{"formula": "Ga-Zn-O in the amorphous phase (Ga:Zn at. ratio 2:1)", "case": "Ga atom (bonded to 4 O; to 5 O without the defect; 2.30 Å from the defect) at an O vacancy holding two H (charge +2; as one H on metal and a hydroxyl; the missing O was bonded to 2 Ga and 2 Zn; nearest metals Ga at 1.7 Å, Ga at 2.3 Å, Zn at 2.4 Å, Zn at 2.5 Å and Ga at 3.5 Å)", "xc": "DFT-r2SCAN", "remark": "such values missed their lab check; a learned potential made the glass", "quadrupole coupling C_Q of ⁷¹Ga [MHz]": -15.1, "field-gradient asymmetry η": 0.72}
{"formula": "In-Ga-O in the amorphous phase (In:Ga at. ratio 1:5)", "case": "Ga atom (bonded to 5 O at 1.88 to 2.14 Å), quenched, defect-free, sample ID 8", "xc": "LAK on r2SCAN geometries", "remark": "such values missed their lab check; a learned potential made the glass", "quadrupole coupling C_Q of ⁷¹Ga [MHz]": -15.5}
{"formula": "amorphous Ga-Zn oxide (Ga:Zn = 5:1)", "case": "Ga atom (with a share of the trapped electrons; neighbours O at 1.85, 1.90 and 1.95 Å; nearest metal Ga at 2.39 Å; 1.49 Å from the defect) at an O vacancy (charge 0; the missing O was bonded to 3 Ga; nearest metals Ga at 1.5 Å, Ga at 1.6 Å, Ga at 2.8 Å, Ga at 3.1 Å and Ga at 3.7 Å)", "xc": "LAK on r2SCAN geometries", "remark": "such values missed their lab check; a learned potential made the glass", "quadrupole coupling C_Q of ⁷¹Ga [MHz]": -29.3, "field-gradient asymmetry η": 0.58}
{"formula": "amorphous-phase Ga2O3", "case": "Ga atom (bonded to 6 O; 3.47 Å from the defect) at an O vacancy holding one H (charge +1; as H on metal; the missing O was bonded to 3 Ga; nearest metals Ga at 1.6 Å, Ga at 2.8 Å, Ga at 3.0 Å, Ga at 3.1 Å and Ga at 3.3 Å)", "xc": "DFT-r2SCAN", "remark": "such values missed their lab check; a learned potential made the glass", "quadrupole coupling C_Q of ⁷¹Ga [MHz]": 22.9, "field-gradient asymmetry η": 0.46}